Computed values

HfZrN (space group Pmn2<sub>1</sub>, #31) / GGA-PBEsol / density 10.22 g/cm³ / mean distance to the nearest neighbour 2.226 Å / lattice constant a 3.245 Å / lattice constant b 5.388 Å / lattice constant c 5.274 Å / mean distance from the Zr site to its 3 nearest neighbours 2.258 Å